According to DFT (r2SCAN), LuScNi2Sn [Pmmn] has a ΔHf of -0.57 eV atom⁻¹.

According to BEEF-vdW, L12 TiNi3 [Pm-3m] has a ΔHf of -0.46 eV atom⁻¹. As measured, TiNi3 (P63/mmc) has a formation enthalpy of -0.36317 eV/atom (298 K).

At the DFT (r2SCAN) level, NaErP2S6 [P-1] shows a ΔHf of -1.08 eV atom⁻¹.

At the r2SCAN+U level, KBa2CoO5 [P-1] shows a ΔHf of -1.95 eV atom⁻¹.

At the r2SCAN+rVV10 level, KTlI2 [Amm2] shows a ΔHf of -1.19 eV atom⁻¹.

According to DFT (r2SCAN), Li4PdO3 [Pmmm] has a ΔHf of -1.61 eV atom⁻¹.

According to r2SCAN+rVV10, Fr4SnBi2Te [Cm] has a ΔHf of -0.51 eV atom⁻¹.

According to DFT-PBE, Gd4Ni3 [I-43d] has a ΔHf of -0.29 eV atom⁻¹.

At the DFT (r2SCAN) level, Th4Pa3Re3 [P6_3mc] shows a ΔHf of -0.04 eV atom⁻¹.

According to DFT (r2SCAN), TaNb2Os4Ir [Amm2] has a ΔHf of -0.29 eV atom⁻¹.

According to HSEsol, Na2ThS3 [C2/c] has a ΔHf of -1.82 eV atom⁻¹.

According to DFT (r2SCAN), Ra2AgO3 [C2/m] has a ΔHf of -1.90 eV atom⁻¹.

According to r2SCAN+rVV10, InTaS3I [Cmc2_1] has a ΔHf of -0.91 eV atom⁻¹.

According to DFT (r2SCAN), PbZn4HfO8 [C2/m] has a ΔHf of -1.88 eV atom⁻¹.

According to DFT (r2SCAN), Lu2Pt3Au3 [R-3m] has a ΔHf of -0.86 eV atom⁻¹.

According to r2SCAN+rVV10, LuCCl [C2/m] has a ΔHf of -1.48 eV atom⁻¹.

According to DFT (r2SCAN), LiCrVF6 [R3] has a ΔHf of -3.10 eV atom⁻¹.

According to vdW-DF-cx, Cs3LiPt2Se4 [Immm] has a ΔHf of -0.94 eV atom⁻¹.

According to DFT (r2SCAN), Sc2OsPb [P4/mmm] has a ΔHf of -0.52 eV atom⁻¹.

At the DFT (r2SCAN) level, Zr4CoAl2 [Cmmm] shows a ΔHf of -0.33 eV atom⁻¹.

At the hybrid DFT (HSE06) level, yttrium trifluoride [P-3m1] shows a ΔHf of -4.29 eV atom⁻¹. In experiments on YF3 (Pnma), the formation enthalpy is -1718.8 kJ/mol, or -4.4535 eV/atom (298 K).

According to r2SCAN+rVV10, Bi4O4TeCl [Cmmm] has a ΔHf of -1.10 eV atom⁻¹.

According to hybrid DFT (HSE06), MgCoFeO4 [Imma] has a ΔHf of -1.87 eV atom⁻¹.

At the DFT-PBE level, MnPd3N [Pm-3m] shows a ΔHf of 0.19 eV atom⁻¹.

At the DFT (r2SCAN) level, In17Mo4S32 [R3m] shows a ΔHf of -0.78 eV atom⁻¹.

According to r2SCAN+U, AlU3O6(OH)6 [R-3] has a ΔHf of -2.45 eV atom⁻¹.

According to r2SCAN+rVV10, Zn2Mn3CrO8 [C2/m] has a ΔHf of -2.08 eV atom⁻¹.

At the r2SCAN+rVV10 level, SrBr2·2H2O [C2/m] shows a ΔHf of -1.51 eV atom⁻¹. When SrBr2(H2O)2 (phase not stated) is measured, the formation enthalpy is -1330 kJ/mol (single crystal).

At the r2SCAN+rVV10 level, CsLuMnSe3 [Cmcm] shows a ΔHf of -1.66 eV atom⁻¹.

At the DFT-PBE level, strontium aluminum tantalate [I4/m] shows a ΔHf of -3.06 eV atom⁻¹.

At the DFT (r2SCAN) level, TaNbCN [R3m] shows a ΔHf of -0.93 eV atom⁻¹.

At the DFT (r2SCAN) level, TlVO3 [Pbcm] shows a ΔHf of -2.10 eV atom⁻¹.